First-principles data

Crystal, Symmetry, Method, Remark, "Energy of mixing ΔE_mix (reference states: Hf3NbAl2 and Hf3TaAl2, both in space group P-3m1) [meV per atom]"
Hf6TaNbAl4, "C2/m, No. 12", r2SCAN+SOC, doubtful: it includes the strain energy of another functional's geometry, -0.103